CoTcO<sub>5</sub> (cobalt technetium oxide) in C2/c was studied in r2SCAN+U shifted to the HSE06 gap, where its calculated onset energy in excess of the band gap E<sub>g</sub> equals 0.04 eV, its direct absorption onset at α = 10 μm⁻¹ equals 3.01 eV, its linear absorption coefficient (direct transitions, 589 nm) equals 0.00 per μm and its ideal PCE at 0.5 μm absorber thickness (direct transitions only) equals 9.8 %.
Within r2SCAN+rVV10, Cs<sub>2</sub>ThCl<sub>8</sub> (cesium thorium chloride) in C2/m is found to have an average electron effective mass of 31.00 mₑ.
ScPdAgZn intermetallic in F-43m was studied in r2SCAN meta-GGA, where its distance between the nearest silver and zinc atoms equals 2.78 angstrom and its distance between the nearest scandium and palladium atoms equals 2.78 angstrom.
Within r2SCAN meta-GGA, Zr<sub>6</sub>CoAl<sub>2</sub> intermetallic in P-62m is found to have a bare plasma frequency ω<sub>pl</sub> of 3.54 eV, an rms Fermi velocity ⟨v_F²⟩^(1/2) of 3.10 ×10⁵ m/s, a resistivity–mean free path product (ρλ) of 14.0 ×10⁻¹⁶ Ω m², a lowest plasma frequency ω<sub>p</sub> of 2.11 eV, a largest principal plasma frequency of 5.36 eV and a resistivity–mean free path product along the best axis of 7.36 ×10⁻¹⁶ Ω m².
RbLiMgO<sub>2</sub> (rubidium lithium magnesium oxide) in C2/m was studied in HSE06 hybrid DFT, where its calculated smallest direct gap equals 5.01 eV and its calculated band gap with SOC equals 4.96 eV.
Within r2SCAN meta-GGA, Sr<sub>3</sub>Ni<sub>2</sub>Cu<sub>2</sub>As<sub>4</sub> (strontium nickel copper arsenide) in P-3m1 is found to have a nickel electric field gradient (V<sub>zz</sub>) of 4.11 ×10²¹ V/m², an asymmetry parameter of the electric field gradient at Ni of 0.00, a magnitude of C<sub>Q</sub>(Ni) of 16.1 MHz, a highest pure quadrupole resonance frequency of nickel of 8.06 MHz, a copper electric field gradient (V<sub>zz</sub>) of 10.1 ×10²¹ V/m² and an asymmetry parameter of the electric field gradient at Cu of 0.00.
La<sub>2</sub>MgAl<sub>2</sub> intermetallic in Cmmm was studied in r2SCAN meta-GGA, where its calculated bandgap energy equals 0.00 eV.
Within r2SCAN+rVV10, Sr<sub>5</sub>CaSe<sub>6</sub> (strontium calcium selenide) in C2/m is found to have a mean atomic volume of 29.6 Å³/atom.
AgRu<sub>2</sub>(P<sub>2</sub>O<sub>7</sub>)<sub>2</sub> in P-1 was studied in GW (G0W0@HSE06), where its spectral weight of the quasiparticle peak at the VBM equals 0.69 and its Z factor at the conduction band edge equals 0.70.
PbFeCr<sub>2</sub>F<sub>8</sub> (lead iron chromium fluoride) in P-1 was studied in HSE06 hybrid DFT, where its calculated bandgap energy equals 2.92 eV.
Rh2O3(II)-type Cr<sub>2</sub>O<sub>3</sub> was studied in r2SCAN+U, where its average Bader charge of Cr equals 1.86 e and its average Bader charge of O equals -1.24 e.
C<sub>14</sub>H<sub>11</sub>ClN<sub>2</sub>O<sub>4</sub>S in P2<sub>1</sub> was studied in r2SCAN+rVV10, where its electron DOS mass m<sub>de</sub> equals 3.3 mₑ, its effective conduction band density of states (300 K) equals 1.5e+20 cm^-3, its energy offset of the second conduction band from the first equals 0.20 eV, its hole mass equals 7.6 mₑ, its density-of-states mass m<sub>d</sub>* for holes equals 7.5 mₑ and its hole effective density of states (Nv) at 300 K equals 5.1e+20 cm^-3.